DFT results

[r²SCAN] Ag2CoSn3Se8 (R-3m), neutral Se vacancy (next to 1 Ag and 3 Sn), 28-atom cell, from the pure elements (remark: doubtful: it includes the strain energy of another functional's geometry): E_f = 1.52 eV
[r2SCAN+rVV10] tetragonal NiPd9Ta2 (P4/mmm, no. 123): density of states within about 0.4 eV of the Fermi energy = 0.352 states/eV per atom, spin polarisation of the electronic states near the Fermi level = -36.41 %, largest local magnetic moment (spin contribution) = 1.182 μB